At the DD-PBE0 on HSE06 geometries level, the W_Hf–Ba_Hf complex in baddeleyite-type hafnium dioxide (charge +1, spin 1/2, about C1 symmetry, nucleus: Hf with 7 O at 1.97 to 2.62 Å, 2.25 Å from the atom with the most spin) (remark: a lower, rearranged state exists) shows an integrated spin magnetization in the atom's Voronoi volume of -0.013 electrons.
At the PBEsol on HSE06 geometries level, the Mg_Si–B_C complex in 4H-carborundum (4H polytype, charge 0, spin 1/2, on the hexagonal site of Si and the quasi-cubic site of C, about C1 symmetry, nucleus: Si with 4 C at 1.86 to 1.89 Å, 1.86 Å from the atom with the most spin, the lower in isotropic coupling's size of 2 such) (remark: this charge is never the stable one) shows an integrated spin magnetization in the atom's Voronoi volume of 0.006 electrons.